Simulation summary

monoclinic Al4Pt3Ni3Co2 (Pm), at 5 gigapascals by DFT (PBEsol) → density of states within about 0.4 eV of the Fermi energy 0.784 states/eV per atom, spin polarisation in the vicinity of the Fermi level -19.64 %, largest local magnetic moment (spin contribution) 0.856 μ_B
cubic Fe3Al (triiron aluminide) (Fm-3m), +1% (111) biaxial strain by PBEsol+SOC → density of states within about 0.2 eV of the Fermi energy 0.885 states/eV per atom, largest local magnetic moment (spin contribution) 2.331 μ_B, max. abs. orbital moment on a single atom 0.063 μ_B [experimental value: unstrained Fe3Al (ordered bcc, Fm-3m): ordered moment = 2.14 μB (for Fe, Fe site with eight Fe neighbours)]
CaPuO4 (R-3m) by hybrid DFT (HSE06) → largest local magnetic moment (spin contribution) 2.369 μ_B
trigonal Sn7Ge7Si2 (P3m1), -2% (10-10) biaxial strain by DFT (r2SCAN) → lattice parameter c 27.45 Å, volumetric mass density 5.407 g/cc, mean nearest-neighbor separation 2.522 Å, shortest Si–neighbor distance in the first coordination shell 2.365 Å, maximum first-shell Si–neighbour separation r_max 2.602 Å, lattice strain Δd/d_0 of the (10-10) planes 1.125 %
monoclinic C2H5O3Re (P2_1/c) by rVV10 → theoretical direct gap E_g,dir 3.610 eV
tetragonal NiCo2Ta (I-4m2) by hybrid DFT (HSE06) → density of states within about 0.2 eV of the Fermi energy 0.328 states/eV per atom, spin polarisation in the vicinity of the Fermi level -15.72 %, largest local magnetic moment (spin contribution) 2.002 μ_B
orthorhombic LuCa3NP2 (Immm) by DFT (PBEsol) (remark: doubtful: the gap is so narrow that the bands may be inverted) → electron band mass 0.20 mₑ
δ′-Ti2N (I41/amd) by DFT (PBEsol) → density of states within about 0.2 eV of the Fermi energy 0.418 states/eV per atom